Calculated properties

| Crystal | Case | Functional | Work function [eV] |
|---|---|---|---|
| L12 In₃Y (111) surface | d_slab = 7.9 Å | rVV10 | 4.11 |